First-principles data

r2SCAN gives the (011) surface of SrAl2S4 in Fddd a specific surface energy of 0.49 J m⁻².
r2SCAN+rVV10 gives the (041) surface of Hf2CuGe4 in Cmcm a specific surface energy of 1.68 J m⁻².
r2SCAN gives the (1 0 1) facet of Ag2MgSiTe4 in I-42m a specific surface energy of 0.29 J m⁻².
r2SCAN+rVV10 predicts that the (1 1 1) facet of In2BiAs in P-4m2 (remark: perhaps lowered by a distortion) has a specific surface energy of 0.60 J m⁻².
r2SCAN predicts that the (210) surface of MnAuSn in F-43m has a specific surface energy of 1.11 J m⁻².
r2SCAN predicts that the (0 1 3) facet of YMgCo2Ni2 in Imm2 has a specific surface energy of 1.77 J m⁻².
r2SCAN predicts that the (11-20) facet of ordered Cd0.5Zn0.5Se0.5S0.5 in R3m has a specific surface energy of 0.28 J m⁻².
r2SCAN+rVV10 gives the (1 0 0) facet of RbAg2AsS4 in I-42m a specific surface energy of 0.30 J m⁻².